Ni(EtCp) adsorbed on Ni/Si-terminated NiSi(111) precovered with 1.3 (EtCp) per nm², 1.54 nm² cell by rev-vdW-DF2 => nearest-neighbour Ni_ads–Si_surf distance 2.28 Å, shortest nickel-nickel bond from adsorbate to surface 2.67 Å, longest C-C bond length in the adsorbate 1.53 Å, maximum Ni-C bond length within the adsorbate 2.20 Å